Computed values

Compound	Space group	Method	Result
AgNbMoO$_{6}$	P$\bar{3}$1c	r2SCAN meta-GGA	average Bader volume of Ag 17.5 Å³; average Bader volume of Nb 9.1 Å³; average Bader volume of Mo 8.6 Å³; average Bader volume of O 13.5 Å³
NaAg2GaF6	P21/c	HSE06 hybrid DFT	theoretical smallest valence-to-conduction band separation at the same k-point 4.21 eV; theoretical fundamental gap including spin–orbit effects 4.01 eV; theoretical spin-orbit-corrected direct band-gap energy 4.06 eV
ZrNbNi	P2$_{1}$/m	r2SCAN meta-GGA	width of the photon-energy range with hyperbolic dispersion 0.00 eV; average interband ε₂ between 800 and 2500 nm 53
BaMo3O10	P21/c	r2SCAN meta-GGA	electron effective mass along b 0.72 m0; effective electron mass at 16° to the [101] direction 4.8 m0; effective electron mass at 26° to the [10$\bar{1}$] direction 19 m0
Na$_{3}$Cu$_{4}$S$_{4}$	Pbam	r2SCAN meta-GGA	density of states at the Fermi level 0.29 per eV per atom
C$_{13}$H$_{7}$Cl$_{3}$O$_{3}$	P$\bar{1}$	r2SCAN+rVV10	theoretical smallest valence-to-conduction band separation at the same k-point 2.45 eV
La$_{5}$IrGa$_{2}$	Pbam	r2SCAN meta-GGA	interband contribution to ε$_{2}$ at 3 eV 9.3; interband contribution to ε$_{2}$ at 5 eV 7.8
LiCd$_{2}$InS$_{4}$	I$\bar{4}$2m	r2SCAN meta-GGA	CBM effective mass 0.24 m0
MoFe$_{2}$GaN	P4/mmm	r2SCAN meta-GGA	formation energy from the elements -0.17 eV/atom
C$_{16}$H$_{15}$N$_{3}$O$_{2}$S	P$\bar{1}$	r2SCAN+rVV10	average volume per atom 9.7 A^3/atom
TlSrRhF$_{6}$	Imma	r2SCAN meta-GGA	average volume per atom 16.8 A^3/atom
VMo$_{4}$Al	C2/m	r2SCAN meta-GGA	average Bader volume of V 11.0 Å³; average Bader volume of Mo 17.3 Å³; average Bader volume of Al 10.3 Å³